Computed values

cyclo-CH(SiH₃)CHCHCHCH_ads at the Si/Ti-terminated Ti₅Si₃(0001) surface by r2SCAN+rVV10//rev-vdW-DF2 (remark: the same calculation in rev-vdW-DF2 missed its lab check on binding energies; run without spin, with rev-vdW-DF2's change with spin added; the program warned about an electronic state; some starts fell apart, so it may be short-lived) => adsorption Gibbs free energy ΔG_ads(T, p) at T = 200 °C and p = 10 Pa, harmonic approximation -1.47 eV, adsorption Gibbs free energy ΔG_ads(T, p) at T = 300 °C and p = 10 Pa, harmonic approximation -1.19 eV, adsorption Gibbs free energy ΔG_ads(T, p) at T = 400 °C and p = 10 Pa, harmonic approximation -0.91 eV
cubic yttria (space group Ia-3), substitutional Hf on the Y site, charge 0, spin 1/2, on the Y site with 6 O at a mean 2.28 Å, about C1 symmetry, nucleus: Y with 6 O at 2.24 to 2.38 Å, 3.81 Å from the atom with the most spin by DD-PBE0 on HSE06 geometries (remark: hardly checked against measurements for such a metal; the orbital term is left out, and may be large; the isotropic part lacks core polarization) => isotropic hyperfine constant a of yttrium-89 -22.1 MHz, anisotropic ⁸⁹Y hyperfine parameter b (A∥ = a + 2b) -2.69 MHz
reaction Hf(cyclo[C(CH2)CHCHCHCH])(CH3O)(MeCp)(CH3)* → Hf(CH3O)(MeCp)(CH3)* + cyclo[C(CH2)CHCHCHCH]* on Si-terminated HfSi(210) (axes b < c < a) by r2SCAN+rVV10//rev-vdW-DF2 (remark: this method puts whole depositions too far uphill; an adsorbate's ring lies on the surface, and has nearly left its metal) => reaction energy at infinite separation of the adsorbed species -0.93 eV
shorted FeCAP made of (111)-oriented Pca21 Hf₀.₅Zr₀.₅O₂ and Ru(0001) electrodes, 6 cation planes thick, ordered alloy, hcp Ru strained to fit the film, abrupt single-domain model, polarization counted from cubic fluorite, with V in place of all the outermost cations and 1/2 O added for each outermost cation at its top interface, polarized away from the top interface by RPBE on r2SCAN+rVV10 geometries (remark: not checked against measurements; sensitive to spin) => out-of-plane electric field in the film (negative when opposite to the polarization) -0.1 MV/cm
Zn₀.₆₇Mg₀.₃₃O, layered hexagonal, buckling suppressed by constraint, Ca dopant on 16.7% of cation sites, stress-free, Zn₂₄Mg₁₆Ca₈O₄₈ SQS supercell, one configuration by r2SCAN+rVV10 (remark: not checked against measurements) => ΔE relative to wurtzite 13.2 meV per formula unit
gas-phase dissociation CoCp(PF3) → CoCp + PF3 by r2SCAN-D4//ωB97X-D3(BJ) (remark: not checked against measurements) => bond dissociation energy (BDE) at 0 K 2.31 eV
amorphous In-Ga-Zn-O (In:Ga:Zn = 3:2:1), Zn atom (bonded to 4 O at 1.93 to 2.05 Å), defect-free, melt-quenched sample 7 by r2SCAN with semicore states (remark: such values missed their lab check; a learned potential made the glass) => C_Q (e²qQ/h) of ⁶⁷Zn 33.0 MHz
single Au atom adsorbed on Si(111) with a monolayer of Cl (one atop each top-layer Si atom) by transition-state theory on HSE06//r2SCAN+rVV10 with r2SCAN+rVV10's prefactor (remark: the same calculation in r2SCAN+rVV10 missed its lab check on barriers; the adatom is metastable, as it's lower once it enters or rearranges the surface; may depend on the cell and k-mesh; only a scale, as the barrier is under 3 kT) => surface-diffusion hop rate per path, lowest-barrier direction, 250 °C 4.8e+10 s⁻¹, surface-diffusion hop rate per path, lowest-barrier direction, 400 °C 9e+10 s⁻¹
NH₂/H-terminated AlN(10-10) (one NH₂ on each top-layer Al, one H on each top-layer N), Cl atom (bonded to B) of intact adsorbed BCl3, surface coverage 1.08 nm⁻² by r2SCAN ΔSCF on r2SCAN+rVV10 geometries (remark: its lab check passed, but had no case like this) => BE(Cl 2p3/2) relative to E_vac of the surface prior to adsorption (single-line experimental calibration) 203.26 eV
Co replacing Sc at the coincidence interface between Al₃Sc(111) and Ti(0001), Γ = 1/0.87 atoms/nm², 1:4 interface supercell, twisted by 0°, Ti lattice strained -1.6% and -1.6% by RPBE (remark: not checked against measurements; an idealized interface, with no sites tried inside the Ti) => E_seg at the most stable segregation site, relative to a substitutional site in bulk Al₃Sc (negative if bound) -0.98 eV
single Pd atom adsorbed on Ir(111) by RPBE (remark: the same calculation in r2SCAN+rVV10 missed its lab check on metal adatoms) => adsorption energy referenced to the isolated gas-phase atom (negative if bound) -2.942 eV
Ni3Si (space group Pm-3m), Ge migration by the vacancy mechanism, starting from Ge on Ni's site and a vacancy of Ni, whose lowest pair has Ge moved to Si's site by PBEsol on r2SCAN geometries (remark: not checked against measurements; an upper bound; activation energies built on it missed their lab check) => activation energy for migration in three dimensions 1.11 eV, highest saddle-point energy for solute jumps, relative to the most stable solute–vacancy pair 0.87 eV
molybdenum monocarbide (space group P-6m2), Os dissolved, chemical potentials bounded by the elemental phases or spontaneous vacancy formation, competing compounds not considered by PBEsol on r2SCAN geometries (remark: not checked against measurements) => activation energy for interstitial diffusion at equilibrium under Mo-rich conditions, referenced to the most stable site 10.64 eV, activation energy for interstitial diffusion at equilibrium under C-rich conditions, referenced to the most stable site 11.09 eV
indium phosphide (space group F-43m), Be_i at the In-terminated core of the 30° Shockley partial, Burgers vector 1/6⟨112⟩, line along ⟨110⟩, glide plane (111), core structure: glide set, with its core atoms paired along the line, one defect per 16.7 Å of line by r²SCAN (remark: this method missed its lab check in Si; the core shifts or is rebuilt, so it depends on the defects' spacing; includes the potential of a charged line, which depends on the cell) => binding energy to the dislocation in charge state +2 (positive = attractive) 1.11 eV
near-interface O vacancy complexed with 2 F atoms at HfO₂/Ge(001), 0.4 Å from the upper (001) face of Ge, interface 1, into amorphous HfO₂ by HSE06 (remark: one site in one model) => net spin magnetic moment in charge state -1 1 μB, largest atomic Hirshfeld spin population, on Ge, charge state -1 0.44 μB
a-InZnO (In:Zn = 2:1), O atom (neighbours In at 2.21 Å (which has 5 O), In at 2.29 Å (5 O), In at 2.31 Å (5 O), In at 2.39 Å (5 O); 1.84 Å from the defect) at an O vacancy (charge +2; the missing O was bonded to 4 In and 1 Zn; nearest metals In at 2.3 Å, In at 2.3 Å, Zn at 2.4 Å, In at 2.4 Å and In at 2.5 Å) by r2SCAN ΔSCF (remark: not checked against measurements; a learned potential made the glass; without the cell's charged background, about 0.2 eV higher per unit of positive charge) => O 1s BE shift vs. mean O BE of the defect-free film 0.47 eV